{"compound": "CoNiAl", "space_group": "Cm", "system": "-2% biaxial strain in the (001) plane", "method": "DFT (PBE)", "net magnetization [Bohr magnetons per atom]": 0.3}
{"compound": "Ag4Cr3MnO8", "space_group": "C2/m", "method": "r2SCAN meta-GGA", "net magnetization [Bohr magnetons per atom]": 0.8}
{"compound": "MnCrCd2O5", "space_group": "Ima2, no. 46", "method": "PBE+U", "net magnetization [Bohr magnetons per atom]": 0.8}
{"compound": "L10 FeNi", "space_group": "P4/mmm, no. 123", "experiment": "Fe0.5Ni0.5 (alloy, Fm-3m): saturation moment per atom 1.56 μB (single crystal, 300 K, disordered, volume magnetization)", "method": "DFT (PBEsol)", "net magnetization [Bohr magnetons per atom]": 1.6}